* HfTi2Ni2Pd2As4 (Pm): r2SCAN meta-GGA K0 144 GPa